Formula	Space group	Theory	Bare plasma frequency ωpl [eV]	rms Fermi velocity ⟨v_F²⟩^(1/2) [×10⁵ m/s]	Bulk resistivity × electron mean free path [×10⁻¹⁶ Ω m²]	ωp,min [eV]	Plasma frequency along the direction where it is highest [eV]	ρλ product along the best axis [×10⁻¹⁶ Ω m²]
LaPaS3	Pnma	r²SCAN	0.48	1.44	473	0.36	0.62	362
Y2GaSe	R-3m, no. 166	r²SCAN	3.64	6.04	22.7	2.62	4.05	18.1
La2PdCu3Sn4	P-4m2	r²SCAN	4.28	5.89	16.7	3.49	4.62	14.4
FeNb3Se10	Pm, no. 6	r2SCAN+rVV10	1.54	2.62	58.6	0.43	2.53	22.3